Computed values

crystal; symmetry; case; theory; result
GeSi2O6; No. 21; -0.5% axial strain in the [100] direction; MACE-MPA-0 (machine-learned potential); "elastic strain energy 0.145 meV per atom; uniaxial stress (tension positive) -0.628 GPa"
ordered CdSe0.5Te0.5; No. 160; (0001) in-plane biaxial strain of -3%; Stillinger-Weber (force field); "elastic strain energy 16.53 meV per atom; mean in-plane stress σ∥ (positive = tensile) -2.874 GPa"
GeSb2Te4; No. 166; (0001) in-plane biaxial strain of -1%; WC; "elastic strain energy 1.347 meV per atom; mean in-plane stress σ∥ (positive = tensile) -0.721 GPa"
Ti4MoAl3 intermetallic; No. 8; (100) in-plane biaxial strain of -2%; GGA-PBEsol; "elastic strain energy 9.202 meV per atom; mean in-plane stress σ∥ (positive = tensile) -4.157 GPa"